Calculated properties

Crystal	Symmetry	System	Method	Remark	DOS at EF [states/(eV atom)]
TiSi2	Fddd	randomly placed Zr atoms on Ti sites, 11.9 per 100 lattice sites, or 36% of the Ti sites	PBEsol	-	0.38
W	Im-3m	randomly placed Ru atoms on W sites, 6.0 per 100 lattice sites	LDA on PBEsol geometries	-	0.66
Al3Sc	Pm-3m, cubic	Nb randomly substituted for Sc, Sc-site fraction 12%, overall site fraction 2.9/100	LDA on PBEsol geometries	-	0.33
CoSi	P2_13, cubic	randomly distributed Si vacancies, 12% Si-site defects, equivalent to 6.2 in every 100 lattice sites, spins initialized ferromagnetically	PBEsol	not fully relaxed	0.79
Rh	Fm-3m, cubic	Sb randomly substituted for Rh, 2.9 defects per 100 lattice sites	LDA on PBEsol geometries	-	1.2
NiSi	Pnma	randomly placed Cl atoms on Si sites, 12.0 per 100 lattice sites, or 24% of the Si sites	r2SCAN on PBEsol geometries	a cell changed shape, which a film might not allow	0.38